Computed values

With PBE+D3(BJ), we obtain for the (010) surface of Ga3As2Sb in Imm2 (18.8 Å film) (remark: doubtful: it includes the strain energy of another functional's geometry) a surface energy of 0.79 J/m2.